[r2SCAN] monoclinic ZrHf2Mg3N6 [C2/m], (1 1 1)-oriented surface, MgHfN2 termination above MgZrN2: surface energy per unit area = 2.0 J m-2
[HSE06] monoclinic Ho3LiGe2O8F2 [C2/c], S at the F position (remark: further charges may be stable; 4f levels left out): transition level ε(+1/+3) measured from the VBM = 2.47 eV, transition level ε(+1/+3) measured down from the CBM = 3.71 eV, transition level ε(-1/+1) measured from the VBM = 2.64 eV, transition level ε(-1/+1) measured down from the CBM = 3.54 eV
[r2SCAN+rVV10] tetragonal BeSiSb2 [I-42d], (0 0 1)-oriented surface, half a plane of Sb termination above BeSi: average surface stress (fxx + fyy)/2 (positive in tension) = 1.3 N/m
[r2SCAN] zinc-blende GaAs [F-43m], Mg on Ga's site next to a vacancy of Ga (remark: Mg_Ga–v_Ga can rearrange into a lower defect): lowest energy found relative to the nearest-neighbour configuration for defects 5.67 Å apart in charge state -4 = -0.21 eV